Calculated properties

compound  method  remark  thermochemical onset at 0 K [eV]
the gas-phase ion-pair formation e⁻ + GaMe(PH3) → Ga(PH3)⁺ + CH3⁻ + e⁻  CCSD(T)//ωB97X-D3(BJ)  not checked against measurements  7.90
gas-phase dissociative ionization e⁻ + SnH2Et → SnH2 + C2H5⁺ + 2 e⁻  B2GP-PLYP-D3(BJ)//ωB97X-D3(BJ)  not checked against measurements  9.61